Calculated properties

At the r2SCAN+DMFT at 600 K with a fixed double counting, paramagnetic level, KCaFeRu3P4 (space group Pmm2) (double counting: fixed, bands: r2scan, kelvin: 600) shows a calculated paramagnetic-phase band gap from dynamical mean-field theory of 0.0 eV, an effective mass enhancement from dynamical mean-field theory of 1.20, a Sommerfeld coefficient γ per formula unit from DMFT of 9.2 mJ/(mol K²), a largest dynamically screened local magnetic moment along a single axis in the paramagnetic phase (DMFT) of 0.25 μB and a largest DMFT instantaneous local moment m_inst along the spin quantisation axis of 1.72 μB.
At the r2SCAN+rVV10 level, In2VAsSe6 (space group P1, No. 1) (remark: the magnetic order is undecided) shows a maximum local magnetic moment of 1.30 μB, a μ_0M of 0.05 T, an unsigned degree of spin polarisation at E_F of 34 % and an E(lowest non-FM order) − E(FM) of 0.0 meV per magnetic atom.
At the r²SCAN level, ScSnF7 (space group Imma) shows a mean Li half-cell voltage on discharge to 1.5 V of 3.00 V, a specific capacity Q for Li at potentials ≥ 1.5 V of 361 mAh/g and a ΔV/V_0 after Li uptake to a lower cutoff of 1.5 V of -3 %.
According to r2SCAN+U, Al2WO6 (space group Pbcn, No. 60) has an average volume per atom of 10 Å^3/atom.
At the r2SCAN+U level, Fe3Ti2SiO10 (space group P1, No. 1) shows a total magnetic moment per atom of 0.0 μB/atom.
At the spin-polarised G0W0 from HSE06 (with PBEsol+U's spin-orbit coupling added) level, K2Fe3O4 (space group Ibam) (start: HSE06) shows a HSE06+G0W0 band gap with spin-orbit coupling of 1.79 eV, a CBM spin splitting (G0W0+SOC, HSE06 starting point) of 0.00 eV and an E(lowest empty d) − E_CBM (G₀W₀/HSE06 + SOC) of 0.76 eV.
At the r²SCAN level, Ta2Nb6Ge (space group R-3, No. 148) shows a crystallographic density D_x of 10.34 g/cc, a ΔE vs. competing phases of 91 meV per atom, a crystal binding energy relative to isolated atoms of 6.57 eV per atom and a density of states at the Fermi energy of 1.00 per eV per atom.
According to r²SCAN, the (0001) facet of Al4Si4C7 (space group R-3m, No. 166) has an ionization potential (IP) of 3.5 eV.
At the r2SCAN+rVV10 level, Ge2Se5 (space group C2/c, No. 15) (no spin) shows a formation enthalpy of -0.2 eV per atom.
At the r²SCAN level, Ca3Ag4Si3 (space group Cmcm, No. 63) shows a crystallographic density D_x of 4.89 g/cc, a ΔE vs. competing phases of 95 meV per atom, a crystal binding energy relative to isolated atoms of 3.48 eV per atom and a density of states at the Fermi energy of 0.41 per eV per atom.
According to rev-vdW-DF2, SnGeSe3 (space group C2/m) has a formation enthalpy of -0.3 eV per atom.
According to r2SCAN+rVV10, the (100) facet of Cs2SrCdI6 (space group P2_1/c, No. 14) has a surface energy of 0.2 J/m^2.